Simulation summary

Task: estimate the r2SCAN molecular dynamics result for the recoil ejection of SiF from the surface of H/Si(100)-(2×1) (1 H per dimer atom, then H → F at 6.8 nm⁻²) (kick along the outward normal to the group SiF as a whole, which has 3 Si-Si bonds to the surface and whose Si lies 1.51 Å below the highest atom, 1.18 nm² cell at 0 K, one trajectory after a recoil of 8.461 eV).
Answer: force on SiF at 103.52 fs (positive back toward the surface) 0.77 eV/Å and force on SiF at 129.67 fs (positive back toward the surface) 0.43 eV/Å